face-centered cubic Al(100)/rhombohedral CsICl2(12-32) junction by r2SCAN+rVV10 => minimum atom–atom distance between film and substrate 2.19 Å, interfacial dipole 0.349 eV
hexagonal Nb4AlC3(0001)/high-temperature BaGeO3(001) junction by r2SCAN+rVV10 => minimum atom–atom distance between film and substrate 1.85 Å, interfacial dipole 2.80 eV
face-centered cubic Rh(100)/tetragonal Ba4As2O(001) junction by r2SCAN+rVV10 => minimum atom–atom distance between film and substrate 2.56 Å, interfacial dipole 2.96 eV
P42/mnm RuO2(101) on F-43m InP(110) by r2SCAN+rVV10 => minimum atom–atom distance between film and substrate 1.64 Å, interfacial dipole 0.598 eV